Calculated properties

Crystal  Space group  System  Theory  Remark  Result  expt.
MgAuGaSe3  Cm  -  PBEsol  -  formation enthalpy -0.57 eV/atom  -
orthorhombic CaGa$_2$O$_4$  Cmcm  -  PBEsol  -  minimum optical phonon frequency ω$_{min}$ at the Γ point (imaginary modes negative) 22.56 cm^-1; average electronic part of the relative permittivity 4.480; orientationally averaged refractive index in the long-wavelength limit 2.117  CaGa2O4 (phase not stated): refractive index 1.751 (at 589 nm, least principal value)
orthorhombic TaW$_5$  Cmmm  uniaxial strain ε = -1.2% along [001]  r2SCAN+D3(BJ)  -  cell volume per atom 15.9 Å³/atom  -
orthorhombic Hf$_2$Zn$_2$Sn  Cmmm  -  PBEsol  without LO-TO splitting  highest phonon wavenumber at q = 0 (without LO–TO splitting) 256 cm^-1  -